Simulation summary

PBEsol predicts that Cd1 Pt5 (P4/mmm) has an average volume per atom of 15.5 Å3/atom.